Calculated properties

tetragonal zinc orthotitanate, F replacing O, Wyckoff 8d, x = 0.02, y = 0.26, z = 0.25
functional: r2SCAN with HSE06 band edges
remark: further charges may be stable
number of unpaired electrons per defect of charge +1: 0.00
number of unpaired electrons per defect of charge 0: 1

Zn4(P2S6)3 (C2/m), Cl on S's site, site 8j at 0.08 0.35 0.34
functional: r2SCAN+rVV10 with HSE06 band edges
number of unpaired electrons per defect of charge +1: 0.00
number of unpaired electrons per defect of charge 0: 1
number of unpaired electrons per defect of charge -1: 0.00

B2BaSe6 (No. 64), As replacing Se, 16g (0.21, 0.19, 0.59)
functional: r2SCAN with HSE06 band edges
number of unpaired electrons per defect of charge +1: 0.00
number of unpaired electrons per defect of charge 0: 1
number of unpaired electrons per defect of charge -1: 0.00

BaGa2Si2O8 (C2/c), Mg on Ga's site, site 8f at 0.13 0.43 0.89
functional: r2SCAN with HSE06 band edges
remark: further charges may be stable
number of unpaired electrons per defect of charge 0: 1
number of unpaired electrons per defect of charge -1: 0.00

zircon-type ZrSiO4, Zr-site vacancy
functional: r2SCAN with HSE06 band edges
number of unpaired electrons per defect of charge -2: 0.00
number of unpaired electrons per defect of charge -3: 1
number of unpaired electrons per defect of charge -4: 0.00

BaSiO3 (barium metasilicate) (No. 166), Si interstitial
functional: r2SCAN with HSE06 band edges
remark: further charges may be stable
number of unpaired electrons per defect of charge +4: 0.00
number of unpaired electrons per defect of charge +2: 0.00
number of unpaired electrons per defect of charge +1: 1
number of unpaired electrons per defect of charge 0: 0.00

BaSb2B2O7 (R32), F on O's site, site 3b at 0 0 0.5
functional: r2SCAN with HSE06 band edges
remark: further charges may be stable
number of unpaired electrons per defect of charge +1: 0.00
number of unpaired electrons per defect of charge 0: 1

Na2Ba2UO2S4 (P-1), O on S's site, site 2i at 0.1 0.2 0.62
functional: r2SCAN with HSE06 band edges
number of unpaired electrons per defect of charge +1: 1
number of unpaired electrons per defect of charge 0: 0.00